Calculated properties

G₀W₀@r2SCAN (without spin-orbit coupling, for such light atoms) predicts that Li2PO2N (Cmc21, #36) has a calculated minimum direct band gap (G0W0+SOC) of 9.04 eV and a calculated Eg,dir − Eg (G0W0+SOC) of 0.04 eV.

G₀W₀@r2SCAN predicts that Sc4O4(OH)3F (Pm, #6) has a calculated minimum direct band gap (G0W0+SOC) of 6.67 eV and a calculated Eg,dir − Eg (G0W0+SOC) of 0.00 eV.